{"compound": "osmium monosilicide", "space_group": "Pm-3m", "system": "jump of one matrix silicon atom into an adjacent vacant silicon site, 2.94 Å hop along (1, 0, 0) in fractional coordinates", "method": "RPBE", "remark": "not checked against measurements", "energy barrier Eb [eV]": 1.87}
{"compound": "tantalum", "space_group": "Im-3m", "system": "hop of a single Ti impurity into an adjacent Ta vacancy, 2.86 Å hop along (0.5, 0.5, 0.5) in fractional coordinates", "method": "RPBE", "remark": "not checked against measurements", "energy barrier Eb [eV]": 0.50}
{"compound": "iridium", "space_group": "Fm-3m", "system": "hop of a single Re impurity into an adjacent Ir vacancy, 2.72 Å hop along (0, 0.5, 0.5) in fractional coordinates", "method": "DFT (PBEsol)", "remark": "not checked against measurements; not relaxed in its magnetic state", "energy barrier Eb [eV]": 3.52}
{"compound": "molybdenum", "space_group": "Im-3m", "system": "hop of a single Zr impurity into an adjacent Mo vacancy, 2.73 Å hop along (0.5, 0.5, 0.5) in fractional coordinates", "method": "DFT (r2SCAN)", "remark": "not checked against measurements", "energy barrier Eb [eV]": 0.85}